H interstitial near the o-HfO₂(100)/a-SiO₂ interface, depth of 0.7 Å in amorphous SiO₂ from interface 1, 1 O neighbor(s) in charge state +1, 1 Si neighbor(s) in charge state -1 by TASK (remark: one site in one model; a metastable level in HSE06; the same calculation in HSE06 missed its lab check) => transition level above valence band of orthorhombic HfO2 (0/-1) 0.12 eV